Computed values

formula; symmetry; functional; energy separation between the two highest valence bands [eV]
CdO7P2Rb2; P21/c; r2SCAN; 0.00